Computed values

Compound & Space group & System & Theory & Remark & Result \\
\hline
Bi$_3$TeS$_3$ & Cm & - & DFT-LDA & doubtful: it includes the strain energy of another functional's geometry & energy of mixing from Bi3Te4 and Bi3S4 in the R-3m structure -13.45 meV/atom \\
(101)-oriented ZrNb$_4$Mn$_5$ surface & P4/mmm & 6.0 Å thick film & HSE06 hybrid DFT & - & net magnetic moment 0.77 μB per atom \\
Ti$_5$Se$_4$ & I4/m & S$_{Se}$, 1 in every 12 substituted & SG4 & - & density of states within about 0.4 eV of the Fermi level 0.732 states/eV per atom \\
TaWMo4Al2 & R-3m & - & PET-MAD-S 1.6 (machine-learned potential) & - & elastic constant C44 66.98 GPa; Poisson's ratio (Hill average) 0.331; longitudinal speed of sound in a polycrystal 5.363 km/s; transverse speed of sound in a polycrystal 2.694 km/s; elastic Debye temperature 359.2 K \\
BaCu2HfSe4 & I222 & (100) surface, 12.6 Å film & HSE06 hybrid DFT & - & mean distance to the nearest neighbour 2.538 Å; distance between the film's outermost nuclei 13.08 Å; shortest distance between two atoms 2.334 Å \\
(001)-oriented HfCoAl$_2$ surface & Cmcm & 6.6 Å thick film & HSE06 hybrid DFT & doubtful: it includes the strain energy of another functional's geometry & surface energy 2.29 J/m² \\
MgAuIn & - & (110)-oriented slab, thickness of about 9 Å, with substitution of the outermost Au by Ag & HSE06 hybrid DFT & - & work function 4.01 eV \\
Mn5Si3-type Zr5Si3 & P63/mcm & In substituting for Si, 1 in 12 & DFT-LDA & - & density of states within about 0.4 eV of the Fermi level 0.552 states/eV per atom \\
SrS3 & P-421m & - & DFT (PBEsol) & - & hole mass (harmonic mean over directions) 1.032 m_e; shear modulus (Hill average) 30.28 GPa; Young's modulus (Hill average) 74.71 GPa; elastic constant C11 80.79 GPa; elastic constant C12 45.03 GPa \\
(100)-oriented Mg$_3$WRh$_4$ surface & I4/mmm & 8.7 Å thick film & MACE-MPA-0 (machine-learned potential) & - & surface energy 1.54 J/m² \\
In5Ga3Te2Se6 & Cm & sheet, 1 layer & r²SCAN+D3(BJ) & - & cleavage energy 0.25 J/m² \\
BaCu$_3$O$_4$ & Cmmm & - & r²SCAN+D4 & - & largest spin moment on one atom 0.567 μB \\